First-principles data

a-SiO<sub>2</sub> slab with 4.1 surface OH per nm², reaction Mo(cht)(CO)3 → Mo(cht)(CO)2* + CO (Mo(cht)(CO)3 = tricarbonyl(cycloheptatriene)molybdenum) at a full inhibitor layer of (dimethylamino)trimethylsilane (bound by SiMe3(NMe2) + H* → SiC3H9* + C2H7N; 2.8 per nm²), less one molecule per cell,, 1.45 nm² cell, gas at 10 Pa; transition-state theory on optB88-vdW//r2SCAN+rVV10 (remark: not checked against measurements; one patch of a glass that a learned potential made; the slab has a lower form; with estimated vibrations); log10 of the first-order rate constant for desorption of the gaseous product in s⁻¹ at 250 °C: 12.8
a-Si<sub>3</sub>N<sub>4</sub> with an areal density of 4.3 per nm² for NH<sub>2</sub> and 4.3 per nm² for NH, reaction N-H* + SiMe2(nBu)(NMe2) → N-SiMe2(nBu)* + HNMe2 (SiMe2(nBu)(NMe2) = butyl(dimethylamino)dimethylsilane), 2.33 nm² cell, gas at 10 Pa; transition-state theory on optB88-vdW//r2SCAN+rVV10 (remark: not checked against measurements; its edge-sharing tetrahedra may be unusually reactive; one patch of a glass that a learned potential made; the slab has a lower form); log10 of the first-order rate constant for desorption of the gaseous product in s⁻¹ at 250 °C: 13.0